First-principles data

compound & symmetry & case & functional & calculated band gap [eV] \\
\hline
NiSeBr & C2/m, #12 & lattice parameters set to PdSeBr values & HSE & 1.58 \\